DFT results

crystal & space group & case & functional & volume [Å3/atom] \\
\hline
tetragonal HfZrAuAg & P4mm, no. 99 & - & GAM & 20.4 \\
tetragonal Zr$_2$As & I4/mmm, no. 139 & at 8 GPa & SOGGA11 & 18.8 \\
Cs3Ag3Sb2 & R-3m & - & r2SCAN meta-GGA & 37.8 \\
cubic Cs$_2$LiAlCl$_6$ & Fm$\bar{3}$m, no. 225 & at 1 GPa & HSE06 hybrid DFT & 25.1 \\